{"compound": "PX-phase lead titanium oxide", "method": "DFT (r2SCAN)", "electronic permittivity": 5.31, "ionic permittivity": 39.8, "refractive index": 2.30, "birefringence": 0.029, "reflectance below the gap": 0.156, "electronic polarisability [Å³ per formula unit]": 10.4, "measured": "PbTiO3 (P4mm): electronic permittivity 7 (300 K); PbTiO3 (tetragonal, P4mm): refractive index 2.75 (at 589 nm)"}
{"compound": "V2SiO4", "space_group": "Fd-3m", "method": "r2SCAN+U", "mean on site force constant (V) [N/m]": 247, "mean on site force constant (Si) [N/m]": 660, "mean on site force constant (O) [N/m]": 287}
{"compound": "calcium digermanide", "space_group": "P6_3mc", "system": "n-type conduction", "method": "r2SCAN with spin–orbit coupling", "remark": "The undoped crystal's own electrons and holes change the coefficient by 10 μV/K or more up to 10²¹ per cm³ at 300 K, up to 10²¹ at 600 K and up to 10²¹ at 900 K, and the second set's often at heavier doping and lower temperature too. Those values hang on the overlap, and on giving electrons and holes the same relaxation time. r2SCAN can close a real gap. HSE06 gives these bands no gap", "Seebeck coefficient at 900 K (doping 1e+18 per cm³) [μV/K]": -78, "Seebeck coefficient at 900 K (doping 1e+19 per cm³) [μV/K]": -79, "Seebeck coefficient at 900 K (doping 1e+20 per cm³) [μV/K]": -87, "Seebeck coefficient at 900 K (doping 1e+21 per cm³) [μV/K]": -91}
{"compound": "Zn2Mo3O8", "space_group": "P63mc", "method": "r2SCAN+U", "elastic constant (C11) [GPa]": 361, "elastic constant (C12) [GPa]": 147, "elastic constant (C13) [GPa]": 121, "elastic constant (C33) [GPa]": 253, "elastic constant (C44) [GPa]": 49.3}
{"compound": "K5ThF9", "space_group": "Cmc21", "method": "DFT (r2SCAN)", "remark": "signs depend on the cell's orientation", "second-harmonic coefficient (d33) [pm/V]": 0.11, "second-harmonic coefficient (d31) [pm/V]": -0.06, "second-harmonic coefficient (d32) [pm/V]": -0.04}
{"compound": "CaTi(SO4)3", "space_group": "R3c", "system": "holes", "method": "r2SCAN with spin–orbit coupling", "remark": "The holes are so heavy that they may hop rather than move in bands, which the calculation assumes", "Seebeck coefficient at 300 K (doping 1e+18 per cm³) [μV/K]": 767, "Seebeck coefficient at 300 K (doping 1e+19 per cm³) [μV/K]": 569, "Seebeck coefficient at 300 K (doping 1e+20 per cm³) [μV/K]": 370, "Seebeck coefficient at 300 K (doping 1e+21 per cm³) [μV/K]": 172}
{"compound": "AlGaAg2Se4", "space_group": "I-4", "system": "holes", "method": "HSE06 with spin–orbit coupling", "Seebeck coefficient at 900 K (doping 1e+18 per cm³) [μV/K]": 720, "Seebeck coefficient at 900 K (doping 1e+19 per cm³) [μV/K]": 522, "Seebeck coefficient at 900 K (doping 1e+20 per cm³) [μV/K]": 330, "Seebeck coefficient at 900 K (doping 1e+21 per cm³) [μV/K]": 162}
{"compound": "ordered BeTe0.5Se0.5", "space_group": "I-42d", "system": "n-type conduction", "method": "HSE06 with spin–orbit coupling", "Seebeck coefficient at 300 K (doping 1e+18 per cm³) [μV/K]": -470, "Seebeck coefficient at 300 K (doping 1e+19 per cm³) [μV/K]": -276, "Seebeck coefficient at 300 K (doping 1e+20 per cm³) [μV/K]": -108, "Seebeck coefficient at 300 K (doping 1e+21 per cm³) [μV/K]": -27}
{"compound": "Ba3CuPtO6", "space_group": "C2/c", "method": "DFT (r2SCAN)", "mean on site force constant (Ba) [N/m]": 112, "mean on site force constant (Cu) [N/m]": 186, "mean on site force constant (Pt) [N/m]": 622, "mean on site force constant (O) [N/m]": 157}
{"compound": "Ca2SrO3", "space_group": "P-3m1", "method": "DFT (r2SCAN)", "mean phonon frequency (Sr) [cm-1]": 156, "mean phonon frequency (Ca) [cm-1]": 228, "mean phonon frequency (O) [cm-1]": 331}
{"compound": "skutterudite Fe4CeP12", "method": "DFT (r2SCAN)", "rms displacement along one axis at 0 K (Ce) [Å]": 0.035, "rms displacement along one axis at 0 K (Fe) [Å]": 0.033, "rms displacement along one axis at 0 K (P) [Å]": 0.042}
{"compound": "yttrium trifluoride", "space_group": "Pm-3m", "method": "DFT (r2SCAN)", "mean on site force constant (Y) [N/m]": 289, "mean on site force constant (F) [N/m]": 96}